First-principles data

Q: What does HSE06 ΔSCF on r2SCAN geometries give for an In atom (neighbours O at 2.18, 2.20, 2.21, 2.23 and 2.33 Å; H at 1.89 Å; nearest metal Zn at 2.99 Å; 1.89 Å from the defect) at an O vacancy holding one H (charge +1; as H on metal; the missing O was bonded to 3 In; nearest metals In at 2.1 Å, In at 2.2 Å, In at 2.6 Å, Ga at 2.7 Å and Ga at 3.2 Å) in amorphous In-Ga-Zn-O (In:Ga:Zn = 2:1:3) (remark: not checked against measurements; a learned potential made the glass; without the cell's charged background, about 0.2 eV higher per unit of positive charge)?
A: The In 3d binding energy relative to the average for indium in the defect-free film is 0.28 eV.

Q: What does HSE06 ΔSCF on r2SCAN geometries give for an In atom (with a share of the trapped electrons; neighbours O at 2.12, 2.23, 2.25 and 2.28 Å; H at 2.03 Å; nearest metal Ga at 2.76 Å; 1.98 Å from the defect) at an O vacancy with one H 2.8 Å away (charge -1; as H on metal; the missing O was bonded to 3 In and 1 Ga; the metals nearest to the vacant site are Ga at 1.4 Å, In at 2.0 Å, In at 2.5 Å, In at 3.6 Å and Ga at 3.9 Å) in amorphous In-Ga-Zn-O (In:Ga:Zn = 3:1:1) (remark: not checked against measurements; a learned potential made the glass; metals trap two of the electrons, and in HSE06 such forms are almost never as stable as charge +1; without the cell's charged background, about 0.2 eV higher per unit of positive charge)?
A: The In 3d binding energy relative to the average for indium in the defect-free film is -0.24 eV.

Q: What does HSE06 ΔSCF on r2SCAN geometries give for an In atom (with a share of the trapped electrons; neighbours O at 2.15, 2.22, 2.23 and 2.55 Å; nearest metal In at 3.05 Å; 1.82 Å from the defect) at an O vacancy with one H 4.3 Å away (charge -1; as H on metal; the missing O was bonded to 2 In and 1 Ga; the metals nearest to the vacant site are In at 1.8 Å, In at 2.0 Å, In at 2.2 Å, In at 2.3 Å and In at 3.8 Å) in indium gallium oxide (amorphous, 2 In per 1 Ga) (remark: not checked against measurements; a learned potential made the glass; it may ionize in a larger cell; metals trap two of the electrons, and in HSE06 such forms are almost never as stable as charge +1; without the cell's charged background, about 0.2 eV higher per unit of positive charge)?
A: The In 3d binding energy relative to the average for indium in the defect-free film is -0.23 eV.

Q: What does r2SCAN ΔSCF give for an In atom (with a share of the trapped electrons; neighbours O at 2.06, 2.14, 2.15, 2.24 and 2.28 Å; nearest metal In at 3.04 Å; 2.02 Å from the defect) at an O vacancy (charge 0; the missing O was bonded to 4 In; nearest metals In at 1.9 Å, In at 2.0 Å, In at 2.4 Å, In at 2.5 Å and In at 3.6 Å) in amorphous In2O3 (remark: not checked against measurements; a learned potential made the glass; it may ionize in a larger cell)?
A: The In 3d binding energy relative to the average for indium in the defect-free film is -0.44 eV.

Q: What does HSE06 ΔSCF on r2SCAN geometries give for an In atom (neighbours O at 2.17, 2.18, 2.18, 2.22, 2.22 and 2.43 Å; nearest metal In at 3.09 Å; 3.34 Å from the defect) at interstitial H (charge +1; as a hydroxyl; nearest metals Ga at 2.4 Å, Zn at 2.4 Å, Ga at 2.9 Å, Zn at 3.0 Å and In at 3.3 Å) in amorphous In-Ga-Zn oxide (In:Ga:Zn = 2:1:2) (remark: not checked against measurements; a learned potential made the glass; without the cell's charged background, about 0.2 eV higher per unit of positive charge)?
A: The In 3d binding energy relative to the average for indium in the defect-free film is 0.46 eV.

Q: What does HSE06 ΔSCF on r2SCAN geometries give for an In atom (neighbours O at 2.11, 2.12, 2.21 and 2.22 Å; H at 1.79 Å; nearest metal In at 3.24 Å; 1.79 Å from the defect) at an O vacancy holding two H (charge +2; as one H on metal and a hydroxyl; the missing O was bonded to 4 In; nearest metals In at 1.9 Å, In at 2.4 Å, In at 2.5 Å, In at 2.9 Å and Zn at 3.5 Å) in indium zinc oxide (amorphous, 2 In per 1 Zn) (remark: not checked against measurements; a learned potential made the glass; without the cell's charged background, about 0.2 eV higher per unit of positive charge)?
A: The In 3d binding energy relative to the average for indium in the defect-free film is 0.29 eV.

Task: estimate the r2SCAN ΔSCF result for a random atom in amorphous In-Ga oxide (In:Ga = 1:2) (defect-free) (remark: not checked against measurements; a learned potential made the glass).
Answer: In 3d XPS binding-energy shift from the element's mean in the defect-free film (16-site average) 0.04 eV, XPS binding-energy shift of In 3d from the indium average in the defect-free film (lowest value among 16 sites) -0.39 eV, In 3d chemical shift with respect to the average In 3d binding energy in the defect-free film, highest of 16 sites 0.47 eV, 1σ of the In 3d CLS (N = 16 sites) 0.26 eV, In 3d ⟨ΔEb⟩ over the 6 sites with bonds to 5 O (zero at the mean In binding energy of the film without defects) 0.14 eV and In 3d ⟨ΔEb⟩ over the 9 sites with bonds to 6 O (zero at the mean In binding energy of the film without defects) 0.00 eV

Q: What does LAK ΔSCF on r2SCAN geometries give for an In atom (with a share of the trapped electrons; neighbours O at 2.17, 2.18, 2.18 and 2.33 Å; nearest metal Ga at 2.68 Å; 1.81 Å from the defect) at an O vacancy (charge 0; the missing O was bonded to 1 In, 2 Ga and 1 Zn; nearest metals Ga at 1.8 Å, In at 1.8 Å, Zn at 2.5 Å, Ga at 2.5 Å and Ga at 3.5 Å) in amorphous In-Ga-Zn-O (In:Ga:Zn = 3:2:1) (remark: not checked against measurements; a learned potential made the glass)?
A: The In 3d binding energy relative to the average for indium in the defect-free film is -0.06 eV.

Q: What does LAK ΔSCF on r2SCAN geometries give for the metal atom (of those within 4 Å) whose 1s level changes most at interstitial H (charge +1) in amorphous In-Ga-Zn oxide (In:Ga:Zn = 10:1:1) (remark: not checked against measurements; a learned potential made the glass; without the cell's charged background, about 0.2 eV higher per unit of positive charge; some sites aren't minima in HSE06; some sites include a lasting rearrangement of the glass)?
A: The In 3d core-level shift (CLS) averaged over 22 In sites and referenced to the mean In binding energy in the defect-free film is 0.09 eV, the In 3d CLS (min. of 22 In sites, site BE minus average In BE in the defect-free film) is -0.37 eV, the In 3d core-level shift (CLS) from the mean In 3d BE of the defect-free film, maximum across the 22 sites that are In is 0.59 eV, the In 3d ⟨ΔEb⟩ over the 8 sites with bonds to 5 O (zero at the mean In binding energy of the film without defects) is 0.18 eV and the In 3d ⟨ΔEb⟩ over the 13 sites with bonds to 6 O (zero at the mean In binding energy of the film without defects) is 0.03 eV.

Q: What does HSE06 ΔSCF on r2SCAN geometries give for an In atom (with a share of the trapped electrons; neighbours O at 2.10, 2.12 and 2.15 Å; nearest metal In at 2.72 Å; 2.02 Å from the defect) at an O vacancy (charge 0; the missing O was bonded to 3 In; nearest metals In at 1.8 Å, In at 2.0 Å, In at 2.5 Å, Zn at 3.4 Å and Ga at 3.5 Å) in amorphous In-Ga-Zn-O (In:Ga:Zn = 2:3:1) (remark: not checked against measurements; a learned potential made the glass)?
A: The In 3d binding energy relative to the average for indium in the defect-free film is -0.27 eV.

Q: What does r2SCAN ΔSCF give for an In atom (neighbours O at 2.11, 2.14, 2.29, 2.31 and 2.35 Å; H at 1.80 Å; nearest metal Ga at 3.19 Å; 1.8 Å from the defect) at two interstitial H from a split H2 (charge 0; as one H on metal and a hydroxyl; the metals nearest to either H are In at 1.8 Å, Ga at 2.3 Å, In at 2.7 Å, In at 2.7 Å and In at 2.8 Å) in indium gallium oxide (amorphous, 1 In per 1 Ga) (remark: not checked against measurements; a learned potential made the glass)?
A: The In 3d binding energy relative to the average for indium in the defect-free film is -0.34 eV.

Task: estimate the PBEsol ΔSCF on r2SCAN geometries result for Be on In's site in zinc-blende InP (space group F-43m) (charge -1, atom: In with 4 P at 2.56 to 2.58 Å, 4.1 Å from the defect) (remark: such values missed their lab check, which had only other elements; one k-point can split like atoms by about 0.3 eV).
Answer: ΔEB(In 3d) relative to the perfect crystal -0.26 eV

Q: What does r2SCAN ΔSCF give for an In atom (with a share of the trapped electrons; neighbours O at 2.13, 2.20, 2.22 and 2.29 Å; nearest metal In at 2.85 Å; 2.49 Å from the defect) at interstitial H (charge -1; as a hydroxyl; nearest metals Zn at 2.5 Å, In at 2.5 Å, Zn at 2.6 Å, In at 2.7 Å and Zn at 2.7 Å) in amorphous In-Zn oxide (In:Zn = 1:3) (remark: not checked against measurements; a learned potential made the glass; it may ionize in a larger cell; metals trap two of the electrons, and in HSE06 such forms are almost never as stable as charge +1; without the cell's charged background, about 0.2 eV higher per unit of positive charge)?
A: The In 3d binding energy relative to the average for indium in the defect-free film is -0.43 eV.

Task: estimate the HSE06 ΔSCF result for an In atom (bonded to 5 O at 2.08 to 2.15 Å; 3.3 Å from the defect's centre; 1.4 Å into the amorphous In2O3 from the interface) at an O vacancy with 2 La in place of 2 Hf beside it (charge +2; 1.5 Å into the amorphous HfO2 from the interface) in a stack of amorphous In2O3 capped with amorphous HfO2 (remark: atoms' shifts narrowly missed their lab check; one small model of the interface; includes a wider rearrangement of the stack).
Answer: ΔBE (In 3d, same atom, with defect minus without) 0.30 eV

Q: What does r2SCAN ΔSCF give for an In atom (with a share of the trapped electrons; neighbours O at 2.21, 2.26, 2.27 and 2.44 Å; nearest metal Zn at 2.73 Å; 2.05 Å from the defect) at an O vacancy (charge 0; the missing O was bonded to 2 In and 1 Zn; nearest metals Zn at 1.7 Å, In at 2.1 Å, In at 2.5 Å, Zn at 2.7 Å and In at 3.0 Å) in amorphous In-Zn oxide (In:Zn = 5:1) (remark: not checked against measurements; a learned potential made the glass; it may ionize in a larger cell)?
A: The In 3d binding energy relative to the average for indium in the defect-free film is -0.45 eV.

Task: estimate the r2SCAN ΔSCF result for an In atom (neighbours O at 2.11, 2.11, 2.14 and 2.19 Å; H at 1.88 Å; nearest metal Zn at 2.88 Å; 1.88 Å from the defect) at interstitial H (charge -1; as H on metal; nearest metals In at 1.9 Å, Zn at 2.0 Å, In at 2.2 Å, In at 3.2 Å and In at 3.2 Å) in indium zinc oxide (amorphous, 1 In per 2 Zn) (remark: not checked against measurements; a learned potential made the glass; usually not the lowest form at this charge; without the cell's charged background, about 0.2 eV higher per unit of positive charge).
Answer: In 3d binding energy relative to the average for indium in the defect-free film -0.19 eV

Task: estimate the LAK ΔSCF on r2SCAN geometries result for the nearest metal to an H on metal at an O vacancy holding two H (charge 0) in amorphous In-Ga-Zn-O (In:Ga:Zn = 5:1:3) (remark: not checked against measurements; a learned potential made the glass; some sites include a lasting rearrangement of the glass).
Answer: In 3d core-level shift (CLS) averaged over 8 In sites and referenced to the mean In binding energy in the defect-free film 0.02 eV, In 3d CLS (min. of 8 In sites, site BE minus average In BE in the defect-free film) -0.61 eV, In 3d core-level shift (CLS) from the mean In 3d BE of the defect-free film, maximum across the 8 sites that are In 0.62 eV, In 3d XPS BE shift variability between sites where the probed atom is In (1 SD, n = 8) 0.40 eV, average In 3d binding energy of the 4 sites bonded to 4 O and 1 H minus the average for In in the defect-free film 0.08 eV and average In 3d binding energy of the 3 sites bonded to 5 O and 1 H minus the average for In in the defect-free film -0.15 eV

Task: estimate the PBEsol ΔSCF on HSE06 geometries result for an In atom (bonded to 4 O at 2.01 to 2.18 Å; 2.4 Å from the defect's centre; 1.5 Å into the amorphous InGaZnO4 from the interface) at an O vacancy (charge 0; 2.4 Å into the amorphous InGaZnO4 from the interface) in a stack of amorphous InGaZnO4 capped with amorphous HfO2 (remark: atoms' shifts narrowly missed their lab check; one small model of the interface; includes a wider rearrangement of the stack; atoms move off their sites).
Answer: In 3d BE shift (reference: mean peak position inside the amorphous InGaZnO4, defect absent) -0.13 eV, initial-state (IS) core-level shift ΔEIS of In 3d, with the mean binding energy inside the defect-free amorphous InGaZnO4 taken as zero -0.07 eV and In 3d CLS, screening part (ref. mean line inside defect-free a-InGaZnO4) -0.06 eV

Q: What does LAK ΔSCF on r2SCAN geometries give for an In atom (with a share of the trapped electrons; neighbours O at 2.13, 2.22, 2.29 and 2.34 Å; nearest metal Zn at 2.55 Å; 1.93 Å from the defect) at an O vacancy with one H 4.0 Å away (charge -1; as H on metal; the missing O was bonded to 4 Zn; the metals nearest to the vacant site are In at 1.9 Å, Zn at 2.0 Å, Zn at 2.0 Å, Zn at 2.0 Å and In at 3.2 Å) in indium zinc oxide (amorphous, 1 In per 5 Zn) (remark: not checked against measurements; a learned potential made the glass; it may ionize in a larger cell; metals trap two of the electrons, and in HSE06 such forms are almost never as stable as charge +1; without the cell's charged background, about 0.2 eV higher per unit of positive charge)?
A: The In 3d binding energy relative to the average for indium in the defect-free film is -0.45 eV.